Calculated properties

wurtzite aluminum nitride [P6_3mc, No. 186], Si–O complex (Si_Al–O_N), charge +1, spin 1/2, about Cs symmetry, nucleus: Al with 4 N at 1.87 to 1.90 Å, 6.38 Å from the atom with the most spin, mean of 2 alike | DFT-HSE06 (remark: this charge is never the stable one; rough, as it's sensitive to the k-mesh; the isotropic part lacks core polarization) | isotropic hyperfine parameter a for ²⁷Al 5.72 MHz | b(²⁷Al) = (A∥ − A_iso)/2 -0.13 MHz
sapphire (alumina), Tc on the Al site, charge +3, spin 1/2, about C1 symmetry, nucleus: Al with 6 O at 1.79 to 2.11 Å, 2.91 Å from the atom with the most spin | DD-PBE0 on HSE06 geometries (remark: the isotropic part lacks core polarization) | isotropic hyperfine parameter a for ²⁷Al 16.4 MHz | b(²⁷Al) = (A∥ − A_iso)/2 1.73 MHz